Computed values

[r²SCAN+rVV10] (101) surface of α-cristobalite SiO2 with 4.9 Q³ silanols/nm², band of the Si-O stretch of OH bonded to Si (mixed with the bend of OH bonded to Si; the lower in wavenumber of 2 such; 2 modes per cell) at the reacting site after the step O-H* + SiMe3(OEt) → O-SiMe2(OEt)* + CH4, A_cell = 1.6 nm² (remark: the product may have lower forms): mean length of the stretching bonds = 1.625 Å, Cartesian force constant between the bond's two atoms (along the bond) = 26.7 eV/Å², share of the named motion in the band = 62 %
[HSE06] ZrSiO4 in I41/amd, La on Zr's site next to a vacancy of O, charge +2, spin 1/2, about C1 symmetry, nucleus: O with 1 Si at 1.60 Å, 1 Zr at 2.15 Å and 1 La at 2.44 Å, 2.43 Å from the atom with the most spin (remark: the defect's images may have set the spin's place): isotropic ¹⁷O hyperfine coupling a = -5.42 MHz, axial ¹⁷O hyperfine coupling b (A∥ = a + 2b) = -15.8 MHz, quadrupole coupling eQVzz/h of ¹⁷O = 3.53 MHz, field-gradient asymmetry η = 0.56, net spin on the atom (in its Voronoi cell) = 0.087 electrons, net s spin on the atom (in its PAW sphere) = 0.001 electrons
[HSE06] Ga_i at the a-SiO2/a-InGaZnO4 interface (model no. 2), 7.0 Å into the amorphous InGaZnO4 from interface 2, bonded to 4 O at charge +3 (remark: one site in one model; the defect moves or rebonds away from this site): net spin moment (charge state +3) = 0.00 μB, length of the Ga atom's shortest bond, to O (charge state +3) = 1.825 Å, intrinsic atomic orbital (IAO) charge of the Ga atom (charge state +3) = 1.06 e
[r2SCAN] WC in P-6m2, dissolved Sn, rich limits set by the pure elements or spontaneous vacancies, ignoring other compounds (remark: not checked against measurements): equilibrium activation energy of diffusion as an interstitial, from its most stable site (W-rich) = 10.67 eV, equilibrium activation energy of diffusion as an interstitial, from its most stable site (C-rich) = 11.14 eV
[r²SCAN+rVV10//rev-vdW-DF2] surface reaction SiH2I2(ads) → SiHI2(ads) + H(ads) on Co/Si-terminated CoSi(100) initially covered with 8.5 Cl adatoms per nm², lateral cell area: 1.17 nm² (remark: the same calculation in rev-vdW-DF2 missed its lab check on clean surfaces' barriers; the layer rearranges into a higher form than its reference, and a lower one may exist; the slab's lower magnetic state isn't used; it binds differently on the clean surface; the clean surface's value is doubtful): energy of the transition state less that on the clean surface, both relative to the gas = 3.18 eV
[ωB97M-V/SMD//B3LYP-D4] INT1 for NH3-aided hydrolysis of the Si–O bond in Si(OSiH3)3–OH (SiO2 cluster model) in water, 3 further explicit waters, etchant at 1 mol/L, associative path; at this point: adduct: Si-O Wiberg bond order (bond to the leaving group) = 0.68, intrinsic atomic orbital charge on the central Si = 1.86 e, intrinsic atomic orbital charge on the leaving O = -0.87 e
[optB86b-vdW] a parallel bilayer of MgCl2 on SnS2 in AbC AbC stacking, sites lettered from the bottom, anions in capitals, strained to a common lattice (remark: not checked against measurements): interlayer spacing between the facing atomic planes = 3.088 Å, electrostatic potential step (vacuum above minus below) = 118.5 mV, interlayer shear mode of rigid layers = 19.2 cm-1, interlayer breathing mode of rigid layers = 38.1 cm-1
[PBEsol ΔSCF on r²SCAN+rVV10 geometries] Si(100)-(2×1), with one F on each dimer atom, Cl atom (bonded to Si of the surface) of reacted ClF3 (split into Cl (on Si) and 3 × F (on Si)), coverage 0.85 per nm² (remark: not checked against measurements; other products may be lower): core-level Cl 2p3/2 binding-energy shift (relative to Cl bonded to 3 F in gaseous ClF3) = -6.91 eV